DFT results

Task: estimate the HSE06 hybrid DFT result for monoclinic BrIOU (Pc).
Answer: calculated layer band gap 1.92 eV

Q: What does HSE06 hybrid DFT give for monoclinic Br₆CeSr (C2/c)?
A: The calculated layer band gap is 2.84 eV.

Q: What does HSE06 hybrid DFT give for GeSeS (Pmm2)?
A: The calculated layer band gap is 1.48 eV.

Task: estimate the r2SCAN+rVV10 result for monoclinic CoNiTe₄ (P2/m).
Answer: calculated layer band gap 0.00 eV

Task: estimate the HSE06 hybrid DFT result for monoclinic arsenic(III) sulfide (As₂S₃) (P2₁/c).
Answer: calculated layer band gap 3.19 eV

Q: What does r2SCAN+rVV10 give for Ba4PdCu (P2/m)?
A: The calculated layer band gap is 0.00 eV.

Task: estimate the HSE06 hybrid DFT result for Y2MoTe3O12 (Pnma).
Answer: calculated layer band gap 4.58 eV

Task: estimate the HSE06 hybrid DFT result for monoclinic Br₂F₈K (C2/m).
Answer: calculated layer band gap 1.44 eV

Q: What does r2SCAN+U+rVV10 give for monoclinic Cl₄VZn (P2/m)?
A: The calculated layer band gap is 3.22 eV and the calculated layer least direct gap is 3.23 eV.

Task: estimate the HSE06 hybrid DFT result for TiNF (Pmmn).
Answer: calculated layer band gap 1.77 eV

Q: What does HSE06 hybrid DFT give for rhombohedral chromium germanium telluride (CrGeTe₃) (R3̄)?
A: The calculated layer band gap is 1.03 eV.

Q: What does HSE06 hybrid DFT give for orthorhombic platinum disulfide (PtS₂) (Pbca)?
A: The calculated layer band gap is 3.03 eV.